DFT results

WZn$_2$Ga (No. 123) by PBEsol -> elastic modulus C$_{13}$ 138.8 GPa, elastic modulus C$_{33}$ 197.9 GPa, elastic modulus C$_{44}$ 92.70 GPa, unscreened plasma energy averaged over polarisation directions 5.288 eV, intraband plasma frequency ω$_p$ (E ∥ ab) 5.553 eV, intraband plasma frequency ω$_p$ (E ∥ c) 4.711 eV
Pd$_2$AuIn (No. 123) by r2SCAN -> elastic modulus C$_{13}$ 130.3 GPa, elastic modulus C$_{33}$ 206.0 GPa, elastic modulus C$_{44}$ 75.41 GPa, Poisson's ratio (Voigt–Reuss–Hill average) 0.336, longitudinal wave velocity of the polycrystalline aggregate 4.188 km s⁻¹, aggregate shear-wave velocity V$_S$ 2.083 km s⁻¹
barium pernitride (No. 139) by PBEsol -> elastic modulus C$_{13}$ 14.14 GPa, elastic modulus C$_{33}$ 261.4 GPa, elastic modulus C$_{44}$ 12.28 GPa, Poisson's ratio (Voigt–Reuss–Hill average) 0.319
Li$_2$Be$_2$PSb (No. 99) by PBEsol -> elastic modulus C$_{13}$ 22.72 GPa, elastic modulus C$_{33}$ 90.42 GPa, elastic modulus C$_{44}$ 32.98 GPa, Poisson's ratio (Voigt–Reuss–Hill average) 0.285, longitudinal wave velocity of the polycrystalline aggregate 5.126 km s⁻¹, aggregate shear-wave velocity V$_S$ 2.810 km s⁻¹